DFT results

According to r2SCAN, Rb2In2(Te4O10)(TeO3)2 in P-1, triclinic has a cohesive energy of 3.90 eV per atom.
In the lab, ThC (Fm-3m) shows a cohesive energy of 1435 kJ/mol (heats of formation). According to r2SCAN, rock-salt ThC in Fm-3m has a cohesive energy of 7.18 eV per atom.
At the r2SCAN+rVV10 level, potassium vanadium trioxide (KVO3) in Pbcm, orthorhombic shows a cohesive energy of 5.45 eV per atom.
At the r2SCAN level, LuCoC2 in Amm2, orthorhombic shows a cohesive energy of 6.42 eV per atom.
Measurements on SbF3 (Ama2) find a cohesive energy of 3.66 eV per atom (heats of formation). According to RPA, SbF3 in Ama2 (on the r2SCAN+rVV10 structure) has a cohesive energy of 3.58 eV per atom.
Experiment gives NaH (Fm-3m) a cohesive energy of 91.8 kcal/mol (298 K). According to r2SCAN, NaCl-type sodium hydride has a cohesive energy of 2.00 eV per atom.
Experimentally, CaI2 (P-3m1) has a cohesive energy of 3.18 eV per atom (heats of formation). At the RPA level, calcium diiodide (CaI2) in P-3m1, trigonal (cell and ions relaxed in r2SCAN+rVV10) shows a cohesive energy of 3.17 eV per atom.
According to r2SCAN, ε-tellurium(IV) iodide has a cohesive energy of 1.60 eV per atom.